First-principles data

Y₃Ti₃Al₂C₂ (space group P4mm, No. 99) (under biaxial strain of +1.5% in the (100) plane) was studied in DFT-PBE, where its unit-cell parameter c equals 9.261 angstrom, its crystallographic density Dx equals 4.230 g/cm^3, its mean nearest-neighbour distance equals 2.370 angstrom, its minimum first-shell coordination distance d_min of Y equals 2.264 angstrom, its distance from Y to its farthest first-shell neighbor equals 2.325 angstrom and its out-of-plane strain normal to (100) equals -0.864 %.
Hf₂ZrTiN₄ (space group R3m, No. 160) (+0.5% [11-20] uniaxial strain) was studied in DFT-PBEsol, where its unit-cell parameter c equals 30.68 angstrom, its crystallographic density Dx equals 10.41 g/cm^3, its mean nearest-neighbour distance equals 2.202 angstrom, its minimum first-shell coordination distance d_min of Zr equals 2.249 angstrom, its distance from Zr to its farthest first-shell neighbor equals 2.282 angstrom and its average transverse strain equals -0.135 %.